Simulation summary

| Compound | Symmetry | System | Functional | Remark | Result |
|---|---|---|---|---|---|
| hydroxylated (0001) surface of α-Al₂O₃ with a bridging OH density of 15.3 nm⁻² | - | Ta atom (bonded to 5 O, and to O of the surface) of intact adsorbed Ta(OEt)5, coverage = 0.73/nm2 | r2SCAN ΔSCF on r2SCAN+rVV10 geometries | not checked against measurements; less sure for a transition metal in a compound | core-level Ta 4f7/2 binding-energy shift (relative to Ta bonded to 5 O in gaseous Ta(OEt)5) -0.57 eV; initial-state part of the Ta 4f7/2 shift (relative to Ta bonded to 5 O in gaseous Ta(OEt)5) 0.33 eV; final-state (screening) part of the Ta 4f7/2 shift (relative to Ta bonded to 5 O in gaseous Ta(OEt)5) -0.90 eV |
| isolated In adatom at the A-type step (square microfacet) of Cu(111) | - | - | transition-state theory on r2SCAN+rVV10 | this method missed its lab check on barriers | ledge-diffusion hop rate per path along the step bottom at 25 °C 4.4e+09 s⁻¹; ledge-diffusion hop rate per path along the step bottom at 100 °C 1.5e+10 s⁻¹; ledge-diffusion hop rate per path along the step bottom at 250 °C 5.8e+10 s⁻¹ |
| monoclinic hafnium(IV) oxide | P2₁/c, No. 14 | (C_O + Nb_Hf) complex, charge 0, spin 1/2, on the O site with 4 Hf at a mean 2.20 Å, about C1 symmetry, nucleus: Hf with 6 O at 2.03 to 2.25 Å and 1 C at 2.37 Å, 2.37 Å from the atom with the most spin | PBEsol on HSE06 geometries | hardly checked against measurements for such a metal; this charge is never the stable one; the isotropic part lacks core polarization | isotropic hyperfine coupling constant of ¹⁷⁷Hf 57.4 MHz; ¹⁷⁷Hf anisotropic hyperfine parameter b (A∥ = a + 2b) 11.2 MHz |
| clean Si₀.₅Ge₀.₅(100)-p(2×2) with buckled dimers | - | Pt atom (in C8H13Pt; bonded to 3 C, and to Ge of the surface) of reacted Pt(MeCp)Me3 (split into C8H13Pt (on Ge and Si) and CH3 (on Si)), coverage = 0.82/nm2 | HSE06 ΔSCF on r2SCAN+rVV10 geometries | not checked against measurements; one random arrangement of the alloy; other products may be lower; less sure, as electrons probably drifted into a level that the hole pulls down; less sure for a transition metal in a compound | core-level Pt 4f7/2 binding-energy shift (relative to Pt bonded to 8 C in gaseous Pt(MeCp)Me3) -1.18 eV |
| non-crystalline In-Ga oxide of metal composition In:Ga = 1:5 | - | Ga atom (bonded to 5 O; 3.67 Å from the defect) at an O vacancy holding two H (charge +2; as one H on metal and a hydroxyl; the missing O was bonded to 3 Ga; nearest metals Ga at 1.9 Å, Ga at 2.2 Å, Ga at 2.3 Å, In at 3.5 Å and Ga at 3.7 Å) | r2SCAN | not checked against measurements; a learned potential made the glass; without the cell's charged background, about 0.2 eV higher per unit of positive charge; with the core hole its sign may differ | initial-state Ga 1s core-level shift (CLS) from the mean Ga binding energy in the defect-free film 0.31 eV; initial-state ΔBE(Ga 1s) vs. the same atom without the defect 0.14 eV |
| α-cristobalite SiO2(101) with 4.9 single silanols per nm² | - | band of the antisymmetric Si-O stretch of O bonded to two Si (one mode per cell) at the reacting site before the step O-SiMe3* + Al2Me6 → O-Al2Me5* + SiMe4 (earlier: SiMe3(NMe2) binds at O-H and loses NMe2 as HNMe2), 1.6 nm² cell | r2SCAN+rVV10 | such values missed their lab check in r2SCAN+rVV10 | harmonic normal-mode frequency 1084 cm^-1; harmonic frequency with H replaced by D 1085 cm^-1 |
| Zn at the Ir Σ3 (111)[11̄0] symmetric tilt GB (fcc) | - | one impurity atom per 0.77 nm² | PBEsol | the same calculation in r2SCAN missed its lab check | min E_seg vs. substitutional solute in bulk Ir (E_seg < 0: segregation favored) -0.21 eV |
| adsorbed Pt monomer on Ni(111) stretched biaxially by 1.5% | - | - | RPBE | the same calculation in r2SCAN+rVV10 missed its lab check on metal adatoms; the adatom is metastable, as it's lower once it enters or rearranges the surface | E_ads (vs. isolated atom, negative = bound) -4.147 eV |
| nickel disilicide | Fm3̄m, No. 225 | randomly placed Al atoms on Si sites, Si-site fraction 4%, overall site fraction 2.9/100, no phonons, direction-averaged | r2SCAN + Kubo-Greenwood on PBEsol geometries | the extrapolation to zero broadening is over 20% unsure; may be somewhat high, as the method gives the perfect crystal a resistivity too | ρ0 5.6 micro-ohm cm; residual electrical resistivity normalized by defect concentration 1.9 μΩ cm per % of sites |
| an SnS-type monolayer of SnSiSSe (Si and S above, Sn and Se below) | - | in a form with the polar displacement along the diagonal, on its own relaxed lattice | LDA | not checked against measurements; the gap closes away from the polar form, so it's sensitive to the k-mesh | total-energy difference E − E(polar) 67.97 meV per 4-atom cell |
| amorphous In-Ga oxide (In:Ga = 3:1) | - | In atom (bonded to 5 O at 2.07 to 2.13 Å), defect-free, quenched sample 6 | r2SCAN | such values missed their lab check, which had only other elements; a learned potential made the glass | C_Q (e²qQ/h) of ¹¹⁵In 236 MHz; asymmetry parameter η of the electric field gradient tensor 0.76 |
| a-InGaZnO₄ at a low density of 4.75 g/cm³ | - | In atom (bonded to 5 O; to 4 O without the defect; 2.73 Å from the defect) at interstitial H (charge +1; as a hydroxyl; nearest metals Ga at 2.4 Å, Zn at 2.6 Å, In at 2.7 Å, Ga at 3.2 Å and Zn at 3.3 Å) | r2SCAN | not checked against measurements; a learned potential made the glass; includes a lasting rearrangement of the glass; without the cell's charged background, about 0.2 eV higher per unit of positive charge; with the core hole its sign may differ | initial-state In 1s core-level shift (CLS) from the mean In binding energy in the defect-free film 0.26 eV; initial-state ΔBE(In 1s) vs. the same atom without the defect -0.17 eV |